- low-cristobalite SiO2(101) carrying 4.9 single (Q³) SiOH groups per 100 Å², reaction O-H* + AlBr3 → O-AlBr2* + HBr (first ligand exchange), A_cell = 1.63 nm²: HSE06-D3(BJ)//r²SCAN+rVV10 with a ωB97M-V cluster correction (remark: r2SCAN+rVV10 missed its lab check on barriers; a lower path may exist) activation barrier (largest energy increase from a minimum to a saddle) 0.69 eV, TS energy relative to isolated reactants -1.11 eV, reverse-direction barrier height, max rise from a minimum to a saddle 0.60 eV
- Si0.5Ge0.5(100) with coadsorbed OH (on every dimer Si) and H (on every dimer Ge) in an alternating-side pattern along the row, etch step (*Ge)2(*GeH)Si(OH) + H2O(g) → (*Ge)2Si(OH)2 + *GeH2 (H2O breaking the Si-Ge dimer bond), Si site with initial bond lengths Si-O 1.66 Å and Si-Ge 2.39, 2.39, 2.46 Å, breaking the 2.46 Å bond, 1.22 nm² cell: HSE06-D3(BJ)//r²SCAN+rVV10 with a ωB97M-V cluster correction (remark: r2SCAN+rVV10 missed its lab check on barriers; one random arrangement of the alloy) activation energy from the adsorbed state 1.33 eV, TS energy relative to isolated reactants 0.78 eV, reverse barrier 1.79 eV
- otherwise H-covered Ge(110), reaction F* + H* → HF(g) (recombinative desorption) at two top atoms that face each other across a trough (Ge-F and Ge-H), 1.36 nm² cell: RPBE//r²SCAN+rVV10 (remark: r2SCAN+rVV10 missed its lab check on barriers; no saddle was found) forward activation energy 1.61 eV
- β-Si3N4(0001) with 6.0 NH2 and 6.0 NH per nm², reaction N-H* + Ti(C5Me5)(OMe)3 → N-Ti(C5Me5)(OMe)2* + MeOH (first ligand exchange), 1.50 nm² cell: RPBE//r²SCAN+rVV10 (remark: r2SCAN+rVV10 missed its lab check on barriers) activation energy from the adsorbed state 2.45 eV, TS energy relative to isolated reactants 2.79 eV, reverse barrier height measured from the adsorbed product state 1.11 eV, overall ΔE‡ including the desorption step (greatest rise from any state to any that follows it) 2.79 eV
- Si(100)-(2×1):H (one H per dimer atom), reaction Si-H* + TaCl5 → Si-Cl* + TaHCl4 (ligand's swap with surface hydrogen), A_cell = 1.18 nm²: HSE06-D3(BJ)//r²SCAN+rVV10 with a ωB97M-V cluster correction (remark: not checked against measurements) activation energy from the adsorbed state 1.07 eV, TS energy relative to isolated reactants 0.13 eV, reverse barrier height measured from the adsorbed product state 0.54 eV, overall ΔE‡ including the desorption step (greatest rise from any state to any that follows it) 1.12 eV
- GaN(0001):Cl (3 Cl per 4 top Ga), ligand transfer Cl* + HCOOH → HCOO* + HCl, which hands HCOO to a top Ga atom (originally bonded to 3 N and 2 Cl), 1.05 nm² slab cell: r²SCAN+rVV10 (remark: this method missed its lab check on barriers; a higher saddle may lie on the way; the polar slab has an unscreened field) activation energy from the adsorbed state 1.29 eV, transition state energy with respect to the separated reactants 0.48 eV
- bare (0001) surface of α-Al2O3, etch step Cl2(g) → Cl (on 1 Al) + Cl (on 1 O), with the surface's O-Al formed (Cl2 breaking its Cl-Cl bond), 1.37 nm² slab cell: HSE06-D3(BJ)//r²SCAN+rVV10 (remark: not checked against measurements) activation energy from the adsorbed state 0.40 eV, transition state energy with respect to the separated reactants -0.16 eV, reverse barrier 0.81 eV
- amorphous-phase AlF3, ligand transfer F* + AlH(CH3)2 → H* + AlF(CH3)2, which hands H to a top Al atom (originally bonded to 5 F), 1.39 nm² slab cell: rev-vdW-DF2//r²SCAN+rVV10 (remark: r2SCAN+rVV10 missed its lab check on barriers; a higher saddle may lie on the way; one site of one small amorphous model; the barrier may be largely the molecule's release from another site) activation energy from the adsorbed state 0.84 eV, transition state energy with respect to the separated reactants -0.90 eV, activation energy of the reverse reaction, measured from the adsorbed products 0.43 eV
- otherwise hydrogen-covered AlN(0001) surface, reaction B(C2H5)3(g) + NH2* → NH(B(C2H5)2)* + C2H6(g) (exchange with a surface group; the two bonds swap partners) at a surface Al atom, H on three top atoms in four, a neighbouring Al bears H, 1.00 nm² cell: HSE06-D3(BJ)//r²SCAN+rVV10 (remark: not checked against measurements; the surface rearranged as it relaxed) activation energy from the adsorbed state 1.54 eV, TS energy relative to isolated reactants 0.47 eV, reverse barrier height measured from the adsorbed product state 2.21 eV, overall ΔE‡ including the desorption step (greatest rise from any state to any that follows it) 1.54 eV
- Ru(10-10) with a terrace F density of 1.1 per nm², etch step *RuF3 + *F → RuF4(g) (the Ru is an adatom, and takes F from the terrace), 0.92 nm² slab cell: r²SCAN+rVV10 (remark: not checked against measurements; a higher saddle may lie on the way; r2SCAN+rVV10's magnetism here may be an artefact; the initial surface has a lower form) barrier height 0.10 eV